Computed values

CaCu$_{7}$O$_{12}$ in Im$\bar{3}$ | PBEsol+DMFT | largest local d moment surviving at long times in the paramagnet 0.131 Bohr magnetons | largest unscreened (instantaneous) d-shell local moment 0.986 Bohr magnetons
chalcopyrite copper indium telluride, titanium substituting for indium, 1 in 10 | hybrid DFT (HSE06) | substitution energy E$_{sub}$ -0.30 eV
SSe$_{7}$Sn$_{3}$Ta in Pm, sheet, 1 layer | BEEF-vdW | WF 5.59 eV
Rb2CuAuCl6 in I4/mmm | PET-OMat-S (machine-learned potential) (remark: without LO-TO splitting) | highest optical phonon frequency at Γ 363 cm⁻¹
V8N in P42/mnm | hybrid DFT (HSE06) | mean density of states in a window of roughly ±0.4 eV centred on E$_{F}$ 0.733 states/eV per atom
C$_{4}$Sc$_{2}$Zr$_{3}$ in C2/m, niobium substituting for zirconium (6-fold site), 1 in 9 | r2SCAN+SOC | mean density of states in a window of roughly ±0.4 eV centred on E$_{F}$ 0.327 states/eV per atom
trirutile zinc tantalate, zirconium substituting for tantalum, 1 in 8 | DFT (r2SCAN) | theoretical largest gap near E$_{F}$ 3.549 eV | theoretical HOMO-LUMO gap 0.000 eV; vs measured: undoped ZnTa2O6 (Pbcn): band gap = 4.36 eV
yttrium hexaboride in Pm$\bar{3}$m, nitrogen substituting for boron, 1 in 48 | r2SCAN+D3(BJ)-ATM+SOC | mean density of states in a window of roughly ±0.4 eV centred on E$_{F}$ 0.135 states/eV per atom
PSc$_{2}$Te$_{2}$ in R$\bar{3}$m, sheet, 3 layers | vdW-DF-C09 | mean density of states in a window of roughly ±0.2 eV centred on E$_{F}$ 0.510 states/eV per atom
Sc6Sb5Te in C2/m | hybrid DFT (HSE06) | mean density of states in a window of roughly ±0.4 eV centred on E$_{F}$ 0.207 states/eV per atom
Cd$_{2}$Se$_{3}$Zn in P3m1, silver substituting for cadmium (site 2 of 2), 1 in 8 | DFT (r2SCAN) | unit-cell parameter a 4.184 Å | unit-cell parameter c 10.48 Å | average distance from the impurity site to the 4 nearest atoms 2.592 Å | lattice volume change on a per-atom basis -0.946 %
Ca$_{2}$Sr$_{5}$ in C2/m, lanthanum substituting for calcium, 1 in 8 | DFT (r2SCAN) | unit-cell parameter a 13.28 Å | b-axis length 5.918 Å | unit-cell parameter c 9.426 Å | average distance from the impurity site to the 12 nearest atoms 4.174 Å | lattice volume change on a per-atom basis -0.477 %
Zn2VO4 in C2/m | PET-OMat-S (machine-learned potential) | bulk elastic modulus 140 GPa
CaMgYZn, (110) film, about 10 Å thick, with Li for the outermost Ca | DFT (PBEsol) | average nearest-neighbour interatomic distance 2.965 Å | thickness between the outermost atoms 7.380 Å | d$_{NN}$ between a substituted site and the rest of the film 2.864 Å
Ir$_{5}$Nb$_{2}$Ta$_{2}$ in Immm | r2SCAN+SOC (remark: doubtful: it includes the strain energy of another functional's geometry) | ΔH$_{mix}$ relative to Ta$_{4}$Ir$_{5}$ (I4/mmm) and Nb$_{4}$Ir$_{5}$ (I4/mmm) -1.995 meV atom⁻¹
ferberite (iron tungstate), (001)-oriented surface, 7.4 Å film | hybrid DFT (HSE06) | E$_{vac}$ − E$_{CBM}$ 4.68 eV
CdLaPd(10$\bar{1}$0) slab in P$\bar{6}$2m, 6.6 Å film | DFT (r2SCAN) | mean density of states in a window of roughly ±0.2 eV centred on E$_{F}$ 0.768 states/eV per atom
AgGaS2 in Pmn21 | hybrid DFT (HSE06) | theoretical band gap 0.76 eV; vs measured: AgGaS2 (phase not stated): band gap = 2.7 eV (single crystal, approximate)
AsGeNb in P4/nmm, neutral germanium interstitial, 24-atom cell | DFT (r2SCAN) | mean density of states in a window of roughly ±0.4 eV centred on E$_{F}$ 0.352 states/eV per atom
BiLa$_{2}$O$_{2}$ in I4/mmm, lutetium substituting for bismuth, 1 in 5 | DFT (r2SCAN) (remark: doubtful: a missing or small moment may come from starting with too little spin, or none) | mean density of states in a window of roughly ±0.4 eV centred on E$_{F}$ 0.192 states/eV per atom
GaIrV(10$\bar{1}$0) slab in P$\bar{6}$2m, 12.4 Å film | HISS (remark: doubtful: it includes the strain energy of another functional's geometry) | surface energy γ 2.84 J m-2
nickel monoboride(110) slab in I4$_{1}$/amd, 6.2 Å film | DFT (PBEsol) | surface energy γ 1.75 J m-2
BiCsSn in P6$_{3}$mc | DFT (r2SCAN) | formation energy per atom -0.37 eV per atom
ordered In$_{0.2}$Ga$_{0.2}$Al$_{0.6}$P in P1, neutral vacant aluminum site (site 2 of 3), 40-atom cell | DFT (r2SCAN) | mean outward displacement of first-shell atoms from the defect site 0.022 Å | maximum host-atom displacement Δr$_{max}$ 0.125 Å